DFT results

* orthorhombic Fr9Bi2Sb (Immm, #71), -1.5% biaxial strain in the (010) plane: HISS+SOC calculated bandgap 0.0 eV